Relaxed structures from a DFT study of these cases:
- an O vacancy with added N near the interface of orthorhombic Hf0.5Zr0.5O2(100) on amorphous Al2O3
- an O vacancy near the interface of orthorhombic Hf0.5Zr0.5O2(100) on amorphous Al2O3

They can include metastable forms and reference structures, such as a clean host or a free molecule. Learned potentials proposed many of the starting structures, and made any amorphous part.

A periodic cell (Al54Hf25NO180Zr25, charge +2, net moment 1 μB), relaxed in HSE06:
285
Lattice="11.3069 0 0 0.0483 11.343 0 0 0 24.4208" pbc="T T T"
O 6.21 1.591 0.108
O 7.104 3.966 0.091
O 3.622 8.179 0.113
O 7.528 8.677 0.09
O 4.485 10.771 0.091
O 1.392 3.391 0.187
O 4.695 4.491 0.223
O 8.625 6.111 0.167
O 10.068 10.08 0.382
O 8.934 2.184 0.452
O 11.13 6.461 0.514
O 1.796 10.993 0.525
Zr 6.404 11.107 0.935
Zr 4.142 6.383 1.041
Zr 1.905 1.632 1.141
Zr 8.863 4.267 1.145
Zr 11.09 8.32 1.215
Hf 1.071 5.069 1.413
Hf 9.856 0.625 1.538
Hf 5.535 3.046 1.458
Hf 7.54 7.224 1.489
Hf 3.234 9.736 1.452
O 3.77 1.828 1.82
O 8.147 10.962 1.96
O 10.638 4.054 2.075
O 1.52 8.623 2.069
O 5.91 6.205 2.231
O 9.435 7.941 2.414
O 0.397 1.158 2.492
O 2.784 5.661 2.521
O 5.065 10.236 2.474
O 7.293 3.431 2.574
O 6.046 1.228 2.704
O 3.837 8.02 2.732
O 1.611 3.415 2.793
O 8.351 5.686 2.79
O 10.54 10.311 2.862
O 0.363 6.43 3.093
O 7.08 8.565 3.092
O 2.63 10.968 3.115
O 9.377 1.793 3.192
O 4.867 3.967 3.21
Zr 4.327 0.66 3.705
Zr 8.771 9.679 3.68
Zr 11.125 2.912 3.765
Zr 6.569 5.15 3.843
Zr 2.092 7.449 3.768
Hf 7.541 1.869 4.058
Hf 3.056 4.108 4.099
Hf 9.864 6.398 4.056
Hf 5.305 8.678 4.071
Hf 0.785 10.918 4.085
O 3.173 2.046 4.64
O 7.713 11.14 4.629
O 9.999 4.369 4.665
O 5.435 6.643 4.701
O 0.937 8.885 4.651
O 0.139 1.307 5.125
O 2.398 5.852 5.116
O 9.198 8.129 5.081
O 4.674 10.419 5.13
O 6.921 3.563 5.182
O 5.792 1.327 5.362
O 1.294 3.575 5.403
O 8.078 5.858 5.375
O 3.534 8.156 5.378
O 10.364 10.398 5.431
O 8.837 2.069 5.808
O 4.327 4.331 5.836
O 11.113 6.61 5.804
O 6.604 8.891 5.798
O 2.074 11.117 5.843
Zr 1.933 1.813 6.383
Zr 8.726 4.115 6.381
Zr 4.208 6.395 6.378
Zr 10.989 8.659 6.369
Zr 6.493 10.93 6.358
Hf 9.966 0.65 6.694
Hf 5.475 2.906 6.714
Hf 0.943 5.175 6.693
Hf 7.739 7.453 6.687
Hf 3.243 9.726 6.733
O 3.764 1.75 7.311
O 10.552 4.046 7.303
O 6.054 6.309 7.253
O 1.505 8.641 7.314
O 8.299 10.859 7.292
O 0.435 1.142 7.734
O 7.235 3.456 7.749
O 2.702 5.702 7.694
O 9.498 7.989 7.755
O 5.035 10.242 7.832
O 6.131 1.191 8.013
O 1.583 3.424 8.036
O 8.422 5.711 7.994
O 3.879 7.985 7.987
O 10.62 10.23 8.021
O 7.146 8.559 8.448
O 9.386 1.835 8.453
O 4.887 4.034 8.479
O 0.353 6.335 8.458
O 2.681 10.831 8.54
Zr 4.38 0.633 9.02
Zr 11.068 2.93 9.008
Zr 6.597 5.211 8.986
Zr 2.095 7.411 8.965
Zr 8.824 9.744 9.021
Hf 3.076 4.046 9.32
Hf 9.849 6.439 9.33
Hf 0.783 10.855 9.266
Hf 7.576 1.942 9.36
Hf 5.353 8.636 9.381
O 5.374 6.602 9.845
O 3.18 2.008 9.914
O 7.761 11.24 9.927
O 10.058 4.439 10.013
O 0.923 8.831 9.963
O 2.437 5.765 10.211
O 0.141 1.248 10.285
O 7.039 3.674 10.328
O 9.254 8.173 10.425
O 8.037 5.972 10.56
O 3.494 8.09 10.621
O 4.688 10.403 10.628
O 10.338 10.456 10.634
O 5.757 1.425 10.672
O 1.276 3.534 10.693
O 6.716 8.948 10.992
O 8.878 2.122 11.126
O 4.325 4.25 11.233
O 11.053 6.679 11.232
O 1.963 10.964 11.215
Zr 1.857 1.654 11.462
Zr 4.077 6.287 11.579
Zr 10.996 8.763 11.616
Zr 6.612 10.977 11.632
Zr 8.594 4.239 11.651
Hf 0.755 5.092 11.884
Hf 7.781 7.473 11.926
Hf 10.036 0.763 12.036
Hf 3.195 9.586 11.965
Hf 5.303 2.748 12.253
O 5.894 6.685 12.407
O 8.5 10.857 12.638
O 3.374 1.956 12.728
O 10.411 4.164 12.67
O 2.308 6.025 12.674
O 1.44 8.629 12.802
O 0.418 1.677 12.894
O 7.112 3.395 12.974
O 8.283 5.822 13.141
O 6.022 0.916 13.176
O 9.424 8.217 13.207
O 10.968 10.364 13.276
O 3.836 7.769 13.356
N 5.928 9.758 13.482
O 6.722 8.678 13.593
O 9.483 1.956 13.845
O 1.358 3.925 13.833
Al 10.984 3.003 13.937
O 3.076 10.342 13.856
Al 5.456 7.409 14.038
Al 9.305 9.919 14.011
Al 2.827 2.876 14.144
O 4.394 3.698 14.142
Al 2.126 7.155 14.062
Al 1.293 9.898 14.247
Al 7.963 2.654 14.321
O 0.285 6.419 14.486
Al 6.501 0.165 14.742
Al 7.717 5.585 14.793
Al 10.106 7.368 14.751
O 5.935 5.866 14.851
Al 4.317 9.818 15.103
O 8.036 10.496 15.18
Al 4.429 5.001 15.279
O 2.784 5.781 15.268
O 1.745 8.419 15.296
O 7.093 1.665 15.411
O 8.202 4.027 15.41
Al 0.985 4.983 15.399
O 10.255 9.024 15.431
O 2.237 2.166 15.534
O 10.86 3.847 15.591
O 5.189 8.27 15.582
O 8.83 6.629 15.71
O 0.886 10.962 15.651
O 5.22 11.187 15.827
Al 1.666 0.945 16.542
O 3.304 9.928 16.568
Al 9.443 3.869 16.705
Al 11.15 9.951 16.656
Al 8.293 10.219 16.922
O 4.397 4.799 17.018
Al 2.316 8.599 16.991
Al 7.381 1.893 17.114
Al 6.109 8.063 17.098
O 1.207 5.235 17.221
O 9.126 2.224 17.311
O 7.85 8.57 17.318
O 6.656 6.377 17.457
O 9.879 10.808 17.456
Al 4.404 11.008 17.505
Al 2.935 5.615 17.615
O 7.348 0.205 17.698
O 6.503 3.183 17.724
Al 8.574 6.84 17.691
O 2.846 0.681 17.832
O 0.465 1.308 17.798
O 3.171 7.332 17.807
Al 5.949 4.775 17.917
O 0.836 9.143 17.852
O 9.089 5.048 17.963
O 5.37 9.391 17.966
O 10.355 7.167 18.233
Al 10.101 1.083 18.331
Al 0.21 5.849 18.578
O 5.121 0.339 18.977
Al 1.678 1.072 19.182
Al 0.085 8.316 19.318
Al 6.93 0.099 19.417
O 3.143 5.326 19.39
O 1.245 6.971 19.475
O 5.894 4.862 19.674
O 8.023 6.764 19.705
Al 5.048 9.176 19.655
O 10.244 2.143 19.803
O 1.72 2.827 19.766
O 10.892 4.745 19.795
Al 3.087 7.225 19.822
O 8.887 0.197 19.895
O 5.046 7.436 19.877
O 3.271 9.165 19.882
Al 9.086 5.121 19.979
O 0.564 11.167 19.997
O 9.862 8.882 20.145
O 6.878 1.609 20.343
O 8.143 3.701 20.32
Al 3.093 3.847 20.305
Al 6.347 6.392 20.336
Al 4.474 1.054 20.438
O 4.491 2.806 20.382
Al 0.132 3.213 20.431
O 6.453 10.038 20.354
O 2.803 0.507 20.486
Al 6.314 3.342 20.549
Al 8.649 1.989 20.63
Al 10.291 10.566 20.663
Al 2.085 10.218 20.754
O 0.851 8.918 20.977
Al 8.929 7.687 21.151
O 9.336 5.987 21.579
O 3.056 7.162 21.818
O 5.015 0.289 21.965
O 2.537 4.286 21.972
O 7.754 8.699 22.027
O 0.241 2.775 22.141
O 6.441 6.226 22.077
Al 6.333 10.302 22.108
O 6.287 3.491 22.333
O 8.771 2.048 22.395
Al 0.279 8.111 22.42
O 2.791 10.095 22.429
O 10.291 10.561 22.41
O 0.479 6.355 22.451
O 5.308 8.887 22.532
Al 2.134 5.898 22.655
Al 3.608 8.555 22.806
Al 1.807 2.98 22.945
O 9.874 7.984 22.907
Al 3.651 0.141 23.103
Al 6.598 7.766 23.093
Al 10.069 6.002 23.301
O 2.735 1.593 23.407
Al 10.203 2.478 23.411
Al 6.069 4.968 23.419
Al 8.844 9.575 23.405
O 7.432 10.867 23.394
Al 7.367 2.474 23.46
O 10.037 4.226 23.791
O 0.808 8.945 23.841
Al 0.234 10.682 23.824
O 11.127 1.101 24.243
O 5.921 6.682 24.325
O 2.418 5.831 24.383

A periodic cell (Al54Hf25NO180Zr25, charge +2, net moment 1 μB), relaxed in HSE06:
285
Lattice="11.3069 0 0 0.0483 11.343 0 0 0 24.4208" pbc="T T T"
O 6.208 1.588 0.117
O 7.098 3.966 0.094
O 3.613 8.176 0.108
O 7.509 8.689 0.1
O 4.48 10.768 0.09
O 1.384 3.396 0.188
O 4.691 4.491 0.235
O 8.619 6.114 0.165
O 10.058 10.085 0.375
O 8.935 2.187 0.46
O 11.125 6.466 0.518
O 1.799 10.996 0.513
Zr 6.403 11.097 0.939
Zr 4.137 6.383 1.046
Zr 1.904 1.637 1.14
Zr 8.86 4.265 1.146
Zr 11.087 8.329 1.213
Hf 1.066 5.071 1.417
Hf 3.232 9.731 1.449
Hf 9.851 0.626 1.538
Hf 5.531 3.04 1.466
Hf 7.538 7.221 1.491
O 3.77 1.827 1.817
O 8.146 10.961 1.96
O 10.634 4.052 2.08
O 1.522 8.611 2.065
O 5.912 6.204 2.241
O 9.438 7.932 2.412
O 0.395 1.153 2.488
O 2.785 5.653 2.524
O 5.068 10.222 2.461
O 7.294 3.422 2.583
O 6.042 1.223 2.721
O 3.84 8.009 2.725
O 1.61 3.41 2.795
O 8.352 5.68 2.789
O 10.548 10.296 2.846
O 0.37 6.414 3.1
O 7.089 8.561 3.091
O 2.631 10.965 3.103
O 9.378 1.782 3.202
O 4.87 3.962 3.218
Zr 4.328 0.645 3.709
Zr 8.783 9.67 3.68
Zr 11.127 2.905 3.768
Zr 6.577 5.136 3.848
Zr 2.098 7.434 3.767
Hf 7.542 1.858 4.074
Hf 3.06 4.095 4.104
Hf 9.869 6.382 4.055
Hf 5.314 8.659 4.062
Hf 0.786 10.914 4.074
O 3.18 2.036 4.635
O 0.948 8.879 4.641
O 7.721 11.129 4.624
O 10.002 4.356 4.672
O 5.445 6.626 4.711
O 0.142 1.297 5.122
O 2.407 5.839 5.125
O 9.209 8.115 5.077
O 4.682 10.4 5.102
O 6.923 3.554 5.206
O 5.809 1.307 5.401
O 1.302 3.561 5.408
O 8.086 5.845 5.375
O 3.547 8.134 5.367
O 10.366 10.388 5.413
O 8.84 2.058 5.821
O 4.336 4.311 5.846
O 11.121 6.594 5.8
O 6.618 8.874 5.787
O 2.082 11.111 5.82
Zr 1.942 1.801 6.382
Zr 8.733 4.103 6.394
Zr 4.219 6.373 6.382
Zr 11.005 8.646 6.355
Zr 6.511 10.899 6.363
Hf 9.974 0.637 6.689
Hf 5.484 2.893 6.748
Hf 0.945 5.162 6.7
Hf 7.755 7.436 6.688
Hf 3.246 9.712 6.698
O 3.767 1.746 7.305
O 10.562 4.02 7.308
O 6.066 6.303 7.267
O 1.52 8.611 7.287
O 8.318 10.846 7.29
O 0.439 1.135 7.731
O 2.713 5.68 7.711
O 7.261 3.431 7.796
O 9.522 7.972 7.751
O 5.029 10.227 7.765
O 1.592 3.405 8.048
O 8.43 5.703 7.987
O 3.878 7.972 7.98
O 10.662 10.216 7.994
O 6.116 1.185 8.101
O 7.174 8.567 8.436
O 9.395 1.79 8.474
O 4.895 4.042 8.48
O 0.365 6.313 8.451
O 2.68 10.846 8.488
Zr 4.351 0.601 9.022
Zr 11.083 2.888 9.02
Zr 6.613 5.191 9.001
Zr 2.089 7.425 8.975
Zr 8.898 9.697 9
Hf 3.068 4.096 9.306
Hf 9.869 6.394 9.344
Hf 5.364 8.618 9.321
Hf 0.807 10.856 9.273
Hf 7.604 1.897 9.413
O 5.388 6.602 9.828
O 0.935 8.849 9.927
O 7.77 11.177 9.908
O 3.291 2.059 9.96
O 10.028 4.364 9.989
O 2.434 5.804 10.239
O 0.209 1.233 10.308
O 6.946 3.608 10.402
O 9.279 8.127 10.415
O 4.774 10.366 10.467
O 8.066 5.869 10.553
O 3.517 8.151 10.629
O 10.324 10.449 10.607
O 1.326 3.544 10.712
O 5.83 1.329 10.888
O 6.729 8.871 11.014
O 8.905 2.037 11.15
O 4.342 4.364 11.175
O 11.118 6.631 11.19
O 2.122 10.998 11.161
Zr 1.905 1.655 11.486
Zr 6.675 10.809 11.545
Zr 4.119 6.406 11.587
Zr 11.048 8.764 11.633
Zr 8.651 4.136 11.65
Hf 0.853 5.119 11.915
Hf 7.861 7.382 11.963
Hf 3.337 9.651 12.037
Hf 5.288 2.923 12.087
Hf 10.082 0.646 12.155
O 5.925 6.734 12.393
O 10.489 4.141 12.64
O 3.485 1.992 12.722
O 2.427 6.036 12.722
O 8.467 10.739 12.715
O 1.533 8.588 12.762
O 0.461 1.667 12.918
O 7.092 3.182 12.969
O 8.281 5.658 13.113
O 9.63 8.078 13.129
O 11.122 10.362 13.095
O 3.943 7.915 13.377
N 5.208 10.331 13.37
O 5.877 0.149 13.452
O 7.29 8.381 13.736
O 9.511 1.962 13.879
Al 11.032 3.005 13.934
O 1.428 3.915 13.868
O 2.89 10.449 13.909
Al 2.166 7.225 14.043
Al 5.674 7.622 14.001
O 4.431 3.801 14.106
Al 8.702 9.505 14.064
Al 2.918 2.882 14.171
Al 1.204 9.937 14.199
Al 7.999 2.668 14.36
O 0.341 6.389 14.432
Al 10.193 7.345 14.736
Al 7.732 5.643 14.791
O 5.97 6.006 14.849
Al 4.172 9.926 15.12
Al 6.459 0.156 15.174
Al 4.469 5.127 15.229
O 2.805 5.868 15.298
O 1.636 8.443 15.28
O 7.047 1.727 15.437
O 8.178 4.057 15.422
Al 1.021 4.997 15.387
O 10.098 9.034 15.376
O 7.865 10.441 15.359
O 2.316 2.102 15.523
O 5.293 8.492 15.526
O 10.874 3.869 15.578
O 0.788 10.985 15.638
O 8.912 6.606 15.709
O 5.026 11.3 15.962
Al 1.625 0.936 16.532
O 3.218 9.899 16.611
Al 11.051 9.95 16.587
Al 9.455 3.914 16.689
O 4.416 4.851 16.972
Al 2.208 8.584 16.98
Al 6.11 8.115 17.075
Al 8.275 10.218 17.064
Al 7.379 1.973 17.162
O 1.203 5.255 17.21
O 9.118 2.262 17.304
O 6.644 6.415 17.446
O 7.857 8.567 17.397
O 9.854 10.838 17.48
Al 2.941 5.644 17.563
Al 4.287 10.978 17.595
O 7.289 0.259 17.705
Al 8.563 6.837 17.71
O 0.436 1.379 17.781
O 6.462 3.213 17.779
O 3.134 7.361 17.794
O 0.725 9.134 17.808
O 2.762 0.653 17.869
Al 5.93 4.821 17.919
O 9.046 5.046 17.972
O 5.351 9.406 17.983
Al 10.095 1.119 18.332
O 10.333 7.144 18.262
Al 0.223 5.855 18.59
O 5.053 0.327 19.032
Al 1.619 1.097 19.191
Al 0.041 8.328 19.312
Al 6.866 0.132 19.439
O 3.122 5.341 19.352
O 1.23 7.003 19.475
O 5.861 4.891 19.679
O 7.998 6.765 19.718
Al 5.032 9.189 19.674
O 10.219 2.155 19.815
O 1.69 2.852 19.764
O 10.876 4.755 19.793
Al 3.067 7.243 19.804
O 8.842 0.215 19.892
O 5.017 7.451 19.888
O 3.248 9.196 19.872
Al 9.067 5.132 19.979
O 0.514 11.179 19.97
O 9.822 8.895 20.139
O 8.118 3.715 20.324
Al 3.065 3.874 20.288
Al 6.322 6.411 20.35
O 6.844 1.634 20.354
O 4.458 2.827 20.386
Al 0.108 3.23 20.441
O 6.444 10.047 20.365
O 2.737 0.541 20.519
Al 4.41 1.077 20.474
Al 6.283 3.365 20.545
Al 8.619 2.003 20.637
Al 10.25 10.58 20.656
Al 2.054 10.234 20.753
O 0.817 8.939 20.969
Al 8.909 7.689 21.158
O 9.326 5.991 21.583
O 3.031 7.176 21.809
O 4.983 0.297 21.977
O 2.516 4.302 21.964
O 7.735 8.697 22.035
O 0.228 2.781 22.145
O 6.418 6.234 22.088
Al 6.307 10.314 22.117
O 6.264 3.5 22.335
O 8.752 2.057 22.401
Al 0.264 8.119 22.414
O 2.769 10.098 22.426
O 10.269 10.572 22.404
O 0.465 6.364 22.451
O 5.289 8.892 22.529
Al 2.121 5.91 22.657
Al 3.588 8.559 22.804
Al 1.797 2.992 22.944
O 9.861 7.992 22.904
Al 3.622 0.139 23.119
Al 6.58 7.775 23.103
Al 10.059 6.007 23.304
O 2.727 1.606 23.41
Al 10.191 2.48 23.416
Al 6.058 4.972 23.427
Al 8.829 9.58 23.404
O 7.418 10.873 23.391
Al 7.345 2.48 23.458
O 10.031 4.23 23.793
O 0.797 8.952 23.833
Al 0.222 10.688 23.816
O 11.121 1.102 24.24
O 5.916 6.685 24.337
O 2.413 5.834 24.383

A periodic cell (Al54Hf25NO180Zr25, charge +1), relaxed in HSE06:
285
Lattice="11.3069 0 0 0.0483 11.343 0 0 0 24.4208" pbc="T T T"
O 6.21 1.593 0.11
O 7.107 3.966 0.091
O 3.625 8.177 0.115
O 7.538 8.665 0.087
O 4.483 10.773 0.093
O 1.392 3.389 0.184
O 4.697 4.49 0.226
O 8.631 6.105 0.172
O 10.073 10.073 0.387
O 8.935 2.183 0.456
O 11.135 6.455 0.515
O 1.797 10.991 0.524
Zr 6.403 11.112 0.941
Zr 4.146 6.383 1.044
Zr 1.908 1.631 1.142
Zr 8.866 4.263 1.151
Zr 11.095 8.31 1.218
Hf 1.077 5.067 1.417
Hf 9.859 0.623 1.544
Hf 5.538 3.048 1.464
Hf 7.547 7.221 1.492
Hf 3.237 9.736 1.456
O 3.773 1.833 1.816
O 8.148 10.962 1.957
O 10.643 4.054 2.075
O 1.523 8.624 2.07
O 5.916 6.204 2.23
O 9.439 7.941 2.417
O 0.401 1.16 2.493
O 2.789 5.663 2.523
O 5.07 10.238 2.472
O 7.298 3.434 2.577
O 6.049 1.233 2.708
O 3.841 8.023 2.733
O 1.614 3.42 2.797
O 8.356 5.687 2.795
O 10.536 10.32 2.873
O 0.367 6.434 3.092
O 7.083 8.567 3.088
O 2.634 10.973 3.112
O 9.381 1.798 3.193
O 4.871 3.971 3.212
Zr 4.33 0.665 3.713
Zr 8.772 9.679 3.689
Zr 11.131 2.915 3.773
Zr 2.096 7.453 3.776
Zr 6.574 5.155 3.853
Hf 7.547 1.874 4.068
Hf 3.061 4.112 4.108
Hf 9.87 6.4 4.066
Hf 5.311 8.682 4.076
Hf 0.788 10.922 4.094
O 3.177 2.052 4.636
O 7.722 11.146 4.626
O 10.006 4.372 4.668
O 5.439 6.648 4.699
O 0.942 8.889 4.651
O 0.142 1.313 5.127
O 2.402 5.858 5.12
O 9.204 8.134 5.084
O 4.68 10.424 5.124
O 6.927 3.569 5.188
O 5.8 1.332 5.363
O 1.302 3.58 5.41
O 8.087 5.862 5.38
O 3.542 8.16 5.377
O 10.378 10.402 5.445
O 8.842 2.074 5.814
O 4.336 4.338 5.835
O 11.119 6.614 5.805
O 6.615 8.897 5.789
O 2.082 11.127 5.836
Zr 1.936 1.82 6.397
Zr 8.734 4.12 6.398
Zr 4.212 6.401 6.389
Zr 10.993 8.664 6.386
Zr 6.503 10.937 6.367
Hf 9.972 0.655 6.713
Hf 5.482 2.913 6.726
Hf 0.946 5.181 6.711
Hf 7.747 7.461 6.698
Hf 3.247 9.735 6.735
O 6.061 6.315 7.25
O 3.772 1.76 7.303
O 10.559 4.046 7.309
O 1.508 8.653 7.312
O 8.307 10.864 7.294
O 0.444 1.149 7.736
O 2.708 5.71 7.699
O 7.244 3.465 7.759
O 9.507 7.998 7.761
O 5.041 10.249 7.814
O 6.143 1.195 8.009
O 1.585 3.433 8.045
O 8.428 5.723 8
O 3.876 7.996 7.984
O 10.623 10.245 8.042
O 7.152 8.571 8.436
O 9.395 1.839 8.46
O 4.891 4.037 8.478
O 0.354 6.348 8.455
O 2.687 10.839 8.525
Zr 4.394 0.638 9.026
Zr 11.079 2.928 9.03
Zr 6.602 5.223 9.001
Zr 2.099 7.423 8.98
Zr 8.826 9.754 9.051
Hf 3.084 4.05 9.341
Hf 0.806 10.839 9.288
Hf 7.582 1.942 9.382
Hf 9.852 6.457 9.351
Hf 5.357 8.648 9.376
O 5.356 6.607 9.823
O 3.183 2.007 9.91
O 0.907 8.825 9.945
O 7.774 11.247 9.941
O 10.066 4.453 10.012
O 2.419 5.777 10.216
O 0.166 1.234 10.289
O 7.034 3.683 10.342
O 9.26 8.187 10.441
O 8.032 5.993 10.565
O 3.502 8.12 10.64
O 4.713 10.422 10.577
O 5.763 1.437 10.653
O 1.284 3.525 10.703
O 10.359 10.457 10.663
O 6.715 8.952 10.96
O 8.899 2.14 11.123
O 4.309 4.266 11.205
O 11.069 6.683 11.235
O 2.047 10.938 11.236
Zr 1.88 1.615 11.478
Zr 4.074 6.301 11.581
Zr 11.031 8.767 11.642
Zr 8.6 4.27 11.659
Zr 6.585 10.975 11.672
Hf 0.771 5.093 11.883
Hf 10.035 0.766 12.05
Hf 7.762 7.521 11.961
Hf 3.368 9.601 12.06
Hf 5.323 2.772 12.237
O 5.885 6.674 12.378
O 3.387 1.989 12.726
O 10.421 4.177 12.668
O 2.317 6.024 12.688
O 8.496 10.877 12.652
O 1.477 8.642 12.812
O 0.425 1.68 12.897
O 7.124 3.426 12.971
O 6.003 0.998 13.146
O 8.294 5.839 13.142
O 9.456 8.214 13.208
O 10.965 10.363 13.294
O 3.841 7.779 13.361
N 5.83 9.876 13.475
O 6.772 8.711 13.569
O 9.486 1.972 13.838
O 1.362 3.931 13.847
Al 10.986 3.013 13.932
O 3.044 10.392 13.908
Al 5.508 7.497 13.997
Al 9.284 9.904 14.017
Al 2.847 2.901 14.148
O 4.398 3.751 14.122
Al 2.125 7.179 14.058
Al 1.295 9.911 14.247
Al 7.945 2.633 14.308
O 0.289 6.423 14.484
Al 6.48 0.069 14.66
Al 7.713 5.588 14.783
O 5.949 5.921 14.83
Al 10.11 7.365 14.754
Al 4.35 9.853 15.092
O 8.06 10.488 15.198
Al 4.446 5.059 15.253
O 2.782 5.804 15.287
O 1.733 8.425 15.306
O 7.1 1.596 15.367
O 8.173 4.017 15.401
Al 0.982 4.992 15.397
O 10.254 9.011 15.45
O 2.265 2.165 15.532
O 10.849 3.859 15.588
O 5.204 8.293 15.576
O 8.845 6.607 15.716
O 0.88 10.966 15.665
O 5.231 11.217 15.851
Al 1.684 0.944 16.535
O 3.321 9.927 16.57
Al 9.421 3.87 16.688
Al 11.156 9.94 16.66
Al 8.305 10.214 16.925
O 4.418 4.815 16.993
Al 2.326 8.606 16.986
Al 7.366 1.859 17.066
Al 6.127 8.067 17.078
O 1.211 5.227 17.222
O 9.119 2.216 17.28
O 7.868 8.562 17.326
O 6.665 6.374 17.453
O 9.893 10.803 17.479
Al 4.42 11.011 17.497
Al 2.946 5.616 17.584
O 7.366 0.196 17.715
O 6.508 3.161 17.693
Al 8.578 6.83 17.68
O 2.853 0.678 17.836
O 0.481 1.324 17.791
O 3.165 7.332 17.814
Al 5.966 4.76 17.895
O 0.843 9.134 17.861
O 9.071 5.034 17.966
O 5.387 9.38 17.968
O 10.361 7.146 18.243
Al 10.112 1.099 18.29
Al 0.223 5.835 18.584
O 5.126 0.33 18.981
Al 1.685 1.063 19.179
Al 0.09 8.303 19.32
Al 6.935 0.089 19.426
O 3.146 5.313 19.37
O 1.247 6.957 19.491
Al 5.049 9.165 19.649
O 5.906 4.848 19.656
O 8.022 6.755 19.709
O 10.232 2.12 19.788
O 1.716 2.816 19.771
O 10.889 4.725 19.789
Al 3.09 7.215 19.81
O 8.859 0.175 19.945
O 5.043 7.425 19.882
O 3.274 9.157 19.886
Al 9.083 5.11 19.97
O 0.568 11.163 20.001
O 9.869 8.871 20.148
O 8.146 3.687 20.325
Al 3.088 3.842 20.296
Al 6.347 6.38 20.326
Al 4.482 1.049 20.438
O 6.863 1.603 20.353
O 4.487 2.804 20.384
Al 0.122 3.191 20.422
O 6.444 10.029 20.363
O 2.809 0.501 20.488
Al 6.313 3.336 20.548
Al 8.639 1.967 20.632
Al 10.288 10.561 20.663
Al 2.089 10.212 20.753
O 0.857 8.911 20.979
Al 8.93 7.675 21.145
O 9.342 5.977 21.576
O 3.062 7.154 21.821
O 5.015 0.289 21.972
O 2.533 4.281 21.968
O 7.76 8.689 22.026
O 0.233 2.763 22.136
O 6.44 6.218 22.072
Al 6.33 10.3 22.112
O 6.283 3.49 22.334
O 8.767 2.043 22.399
Al 0.281 8.107 22.421
O 2.794 10.088 22.43
O 10.298 10.549 22.413
O 0.482 6.35 22.454
O 5.312 8.882 22.542
Al 2.138 5.893 22.656
Al 3.611 8.548 22.806
Al 1.8 2.975 22.94
O 9.878 7.973 22.911
Al 3.648 0.138 23.102
Al 6.604 7.759 23.09
Al 10.071 5.996 23.3
O 2.73 1.589 23.403
Al 10.199 2.472 23.413
Al 6.068 4.966 23.419
Al 8.847 9.566 23.406
O 7.432 10.859 23.399
Al 7.365 2.476 23.46
O 10.038 4.221 23.791
O 0.811 8.939 23.843
Al 0.235 10.675 23.828
O 11.125 1.096 24.245
O 5.924 6.677 24.323
O 2.423 5.827 24.384
